{"formula": "PdV₂", "sg": "Cmmm", "xc": "MEAM (force field)", "remark": "doubtful: it relaxed to a cell whose proportions differ from the given one's by over 8%", "highest zone-center phonon frequency of the computed cell [1/cm]": 393.8}
{"formula": "GaTi₃C", "sg": "Pm3̄m", "case": "+1.5% (001) biaxial strain", "xc": "PET-OMat-S (machine-learned potential)", "volume per atom [Å³ per atom]": 14.7}
{"formula": "Li₂MgSiS₂Se₂", "sg": "Pm", "case": "Pm ordered phase, 50% dissimilar pairs", "xc": "DFT (PBEsol)", "ΔE vs. C2 order [meV/atom]": 5.512}
{"formula": "Sr4Hg5La", "sg": "P4/mmm", "xc": "MACE-MPA-0 (machine-learned potential)", "volume per atom [Å³ per atom]": 32.2}
{"formula": "Sb5AlN3As3", "sg": "P3m1", "xc": "r2SCAN meta-GGA", "computed band gap E_g [eV]": 0.00}
{"formula": "InScY₂As₄", "sg": "I4̄m2", "xc": "PET-MAD-S 1.6 (machine-learned potential)", "K_0 [GPa]": 74}
{"formula": "IrZnF₆", "sg": "R3̄", "xc": "HSE06 hybrid DFT", "volume per atom [Å³ per atom]": 13.2}
{"formula": "In₄NSb₃", "sg": "I222", "xc": "DFT (PBEsol)", "volume per atom [Å³ per atom]": 23.6}
{"formula": "Mg2ZnAl", "sg": "Amm2", "xc": "r2SCAN+D4", "computed band gap E_g [eV]": 0.00}
{"formula": "ordered InP₀.₃₇₅Sb₀.₆₂₅", "sg": "Cm", "case": "Cm ordered phase, 29% dissimilar pairs", "xc": "DFT (PBEsol)", "volume per atom [Å³ per atom]": 30.9}
{"formula": "Ga₂BPAs₂", "sg": "Imm2", "xc": "PET-OMAD-S (machine-learned potential)", "remark": "without LO-TO splitting", "highest phonon wavenumber at q = 0 (without LO–TO splitting) [1/cm]": 612}
{"formula": "Ru3Ni", "sg": "Imm2", "xc": "DFT (PBEsol)", "volume per atom [Å³ per atom]": 12.7}